Formula  Symmetry  System  Functional  Remark  Result
(1 1 0) Hf2CrIn surface  P4/mmm  4.6 Å film  PBEsol+DMFT  -  largest paramagnetic-state d-shell local moment at long times 0.896 μB; highest instantaneous on-site magnetic moment of the d electrons 2.213 μB; quasi-particle mass in units of the bare band mass 1.371
AuAgF6  R-3  Hg_{Au} defect, 1 in 4  PBEsol  doubtful  optical reflectance for 589 nm light 40.17 %; real refractive index (589 nm) 1.233; extinction coefficient at 589 nm 1.805; extinction coefficient at 193 nm 0.723
TaMoN  P4/nmm  Sc_{Ta} defect, 1 in 8  HSE06  -  density of states N(E) averaged over approximately E_F ± 0.4 eV 0.194 states/eV per atom
(1 0 0) Al3AsSb2 surface  I-4m2  6.4 Å film  HSE06  -  calculated lowest direct bandgap 0.914 eV
Ag7Cu3  Amm2  (010) surface, 6.0 Å film  r2SCAN  -  calculated bandgap energy 0.00 eV
K3CrO8  I-42m  neutral v_{K} defect (8-fold site), 24-atom cell, from the pure elements  SCAN  doubtful: it includes the strain energy of another functional's geometry  formation energy E_f 4.11 eV
Sc2ZrAlC  P4/mmm  -  r2SCAN  -  density of states N(E) averaged over approximately E_F ± 0.4 eV 0.390 states/eV per atom; arithmetic mean of the Voigt and Reuss shear moduli 95.68 GPa; Hill-averaged Young's modulus 226.0 GPa; C11 251.8 GPa; C12 41.82 GPa; C13 45.84 GPa
B2 RuAl  Pm-3m  Gd substituting for Ru, 6.25% Gd  PBEsol  -  density of states N(E) averaged over approximately E_F ± 0.4 eV 0.706 states/eV per atom; spin polarization around the Fermi energy -0.12 %; total spin magnetic moment of the cell 6.989 μB; largest single-site spin moment (m_max) 6.946 μB